Computed values

Within r2SCAN+rVV10, trigonal S2Se4WZr2 (P3m1, No. 156) is found to have a lowest optical phonon at the zone centre (negative if imaginary) of 22.79 cm⁻¹.

Within r²SCAN, BC8 Si (under 3 GPa pressure) is found to have a lowest optical phonon at the zone centre (negative if imaginary) of 172.1 cm⁻¹.

zinc blende Si0.5Ge0.5 (ε = +2.25% along [110], all other strain components zero) was studied in r²SCAN, where its lowest optical phonon at the zone centre (negative if imaginary) equals 400.6 cm⁻¹.

Within PET-MAD-S 1.6 (machine-learned potential), Sc2ZrN2 (R-3m) is found to have a lowest optical phonon at the zone centre (negative if imaginary) of 150.3 cm⁻¹.

La2BiO2 (I4/mmm) (+3.38% shear strain between [001] and [100]) was studied in HSE12s, where its lowest optical phonon at the zone centre (negative if imaginary) equals 55.31 cm⁻¹.

tetragonal AsGa2In2Sb3 (P-4m2, No. 115) was studied in r²SCAN, where its lowest optical phonon at the zone centre (negative if imaginary) equals 44.45 cm⁻¹.

Within HSE06+D3(BJ), orthorhombic CuSe (Pmmn, No. 59) is found to have a lowest optical phonon at the zone centre (negative if imaginary) of 59.36 cm⁻¹.

Within GGA-PBEsol, FeSi-type AlPd (+2.25% [110]/[001] shear strain) is found to have a lowest optical phonon at the zone centre (negative if imaginary) of 129.8 cm⁻¹.

Within GGA-PBEsol, orthorhombic Cu2GeSTe2 (Imm2, No. 44) (ε = +3% along [001], all other strain components zero) is found to have a lowest optical phonon at the zone centre (negative if imaginary) of 52.97 cm⁻¹.

orthorhombic BiIn2S6Sb (Pmn2_1, No. 31) (under biaxial strain of +1.5% in the (100) plane, other dimensions fixed) was studied in GGA-PBEsol, where its lowest optical phonon at the zone centre (negative if imaginary) equals 19.82 cm⁻¹.

Within SOGGA11, tetragonal BiBrCa4Te2 (I4/mmm, No. 139) is found to have a lowest optical phonon at the zone centre (negative if imaginary) of 44.64 cm⁻¹.

MgPd2In (Fm-3m) (on the lattice of TiPd2In) was studied in rVV10, where its lowest optical phonon at the zone centre (negative if imaginary) equals 108.6 cm⁻¹.